First-principles data

r²SCAN predicts that GdPuMn<sub>2</sub>As<sub>2</sub>O<sub>2</sub> (space group P4mm) has a 5d orbital population per Gd atom (occupied states) of 1.4, a band center ε_5d − E<sub>F</sub> of occupied Gd states of -4.71 eV, a 4f orbital population per Gd atom (occupied states) of 7.1, a band center ε_4f − E<sub>F</sub> of occupied Gd states of -5.14 eV, a 6d orbital population per Pu atom (occupied states) of 1.5 and a band center ε_6d − E<sub>F</sub> of occupied Pu states of -4.85 eV.